* zinc-blende GaAs (F-43m), Ir on Ga's site, charge +1, spin 1/2, about C3v symmetry: hybrid DFT (HSE06) (remark: sensitive to the k-mesh) spin population summed over all As atoms 0.37 electrons, spin population summed over all Ga atoms 0.19 electrons, spin population summed over all Ir atoms 0.44 electrons